Simulation summary

When ordered Mg0.5Hg0.25Zn0.25Se0.75S0.25 (space group #8) (under an applied pressure of 4.5 GPa) is calculated with PBE0-1/3, the calculated bandgap is 3.66 eV.